gas-phase dissociation AlMe(NH2)2 → AlMe(NH2) + NH2; PBE0-D3(BJ)//ωB97X-D3(BJ) (remark: not checked against measurements); bond dissociation energy at 0 K: 4.40 eV
gaseous c-C3F6O, name: hexafluoropropylene oxide; binary-encounter-Bethe (BEB) theory on Hartree-Fock orbitals with an ωB97M-V threshold (remark: not checked against measurements); electron energy at the peak of the ionization cross section: 125 eV